{"compound": "substitutional Ni on the W sublattice at the (211) twin boundary in C11b WSi2", "system": "preferred segregation site, areal solute density 1/0.85 nm⁻²", "method": "r2SCAN", "solute-to-nearest-Si distance for the Ni solute [angstrom]": 2.37, "solute-to-nearest-W distance for the Ni solute [angstrom]": 2.99, "atoms-in-molecules (AIM) charge of the Ni solute atom [e]": -0.28, "Voronoi atomic volume of segregated Ni [Å^3]": 13.8}